The (1 0 0) face of InGa2As3 in Imm2, no. 44 (d_slab = 8.2 Å) was studied in PBE, where its VBM depth below vacuum equals 4.9 eV.
Within PBEsol, the (0 1 0) face of ordered Sn0.5Ge0.5O2 in P21/c, no. 14 (d_slab = 4.6 Å) is found to have a conduction band minimum below the vacuum level of 6.1 eV.